We ran r2SCAN on r2SCAN+rVV10 geometries on a surface Al atom (bonded to 6 Al, and to C of the adsorbate; 0.6 Å above the adsorbate-free surface's top heavy atom) beside the adsorbed product of the step GaMe3 → GaMe2* + Me* on clean Al(111) (coverage 0.91 × 10¹⁴ cm⁻²) (remark: the product may have lower forms) and found that its Bader charge of Al (ground state) is 0.99 e and its Bader charge of Al (with the core hole, counting its charge) is -0.24 e.
When the N_O-Y_Al associate in sapphire (aluminium oxide) (charge +1, atom: Al with 5 O at 1.79 to 2.05 Å and 1 N at 1.89 Å, 1.9 Å from the defect) is calculated with DFT-r2SCAN, the Bader charge of Al (ground state) is 2.49 e and the change in the Bader charge of Al (from the perfect crystal) is -0.02 e.
When a surface Al atom (bonded to 3 N, and to O of the adsorbate; 0.1 Å above the adsorbate-free surface's top heavy atom) beside intact adsorbed hexafluoroacetylacetone (enol) on clean (10-10)-oriented AlN surface (coverage 1.08 × 10¹⁴ cm⁻²) is calculated with r2SCAN on r2SCAN+rVV10 geometries (remark: at best metastable, as a reacted form is lower), the Bader charge of Al (ground state) is 2.43 e and the Bader charge of Al (with the core hole, counting its charge) is 2.74 e.